| Crystal | Case | Theory | Result |
|---|---|---|---|
| antipolar orthorhombic (Pbca) Hf0.5Zr0.5O2 co-doped with 6.25 cat.% Ba and 12.5 cat.% Ta | unstressed, disorder represented by a single Hf13Zr13Ta4Ba2O64 quasirandom cell | r2SCAN+rVV10 | effective CN of Ba 7.0; mean interatomic distance from Ba to its bonded neighbors 2.512 Å; effective CN of O 3.2; mean interatomic distance from O to its bonded neighbors 2.127 Å |
| Hf0.5Zr0.5O2:Ba (Pca2₁, 3.12% cation-site substitution, 1.56% of O sites vacant for charge balance) | in-plane cell vectors of the polar phase's (001) plane scaled by -3% biaxial strain, own orientation of lowest energy, one special quasi-random Zr16Hf15BaO63 cell | r2SCAN+rVV10 | effective CN of Ba 6.9; mean interatomic distance from Ba to its bonded neighbors 2.597 Å; effective CN of Hf 6.7; mean interatomic distance from Hf to its bonded neighbors 2.121 Å; effective CN of Zr 6.6; mean interatomic distance from Zr to its bonded neighbors 2.136 Å |